Mg4Se3Te (P3m1), neutral Te vacancy, 32-atom cell, from the pure elements by GGA-PBE (remark: doubtful: it includes the strain energy of another functional's geometry) => formation energy 2.69 eV
AgCuAl2O4 (P-6m2), neutral O interstitial, 32-atom cell, from the pure elements by SevenNet-0 (machine-learned potential) => formation energy 0.68 eV
Pd (Fm-3m), neutral H interstitial, 27-atom cell, from the pure elements by GGA-PBEsol => formation energy -0.29 eV
Hf3Nb2C5 (C2/m), neutral Vac_Nb defect, 30-atom cell, μi = μi(pure element) by r2SCAN meta-GGA => formation energy 7.28 eV